Task: estimate the HSE result for a substitutional Al impurity at the Si site in α-quartz SiO2 (charge 0, spin 1/2, about C1 symmetry, nucleus: O with 1 Si at 1.59 Å and 1 Al at 1.69 Å, 2.76 Å from the atom with the most spin) (remark: HSE06, which gave the structure, may spread the hole too far).
Answer: isotropic ¹⁷O hyperfine coupling a -3.02 MHz, axial ¹⁷O hyperfine coupling b (A∥ = a + 2b) -9.13 MHz, quadrupole coupling eQVzz/h of ¹⁷O -3.44 MHz, field-gradient asymmetry η 0.56, net spin on the atom (in its Voronoi cell) 0.052 electrons and net s spin on the atom (in its PAW sphere) 0.001 electrons

Q: What does HSE give for a substitutional As impurity at the O site in m-HfO2 (charge +2, spin 1/2, on the O site with 3 Hf at a mean 2.08 Å, about C1 symmetry, nucleus: O with 4 Hf at 2.13 to 2.28 Å, 2.79 Å from the atom with the most spin) (remark: this charge is never the stable one)?
A: The isotropic ¹⁷O hyperfine coupling a is -19.7 MHz, the axial ¹⁷O hyperfine coupling b (A∥ = a + 2b) is -6.24 MHz, the quadrupole coupling eQVzz/h of ¹⁷O is 0.67 MHz, the field-gradient asymmetry η is 0.66, the net spin on the atom (in its Voronoi cell) is 0.046 electrons and the net s spin on the atom (in its PAW sphere) is 0.002 electrons.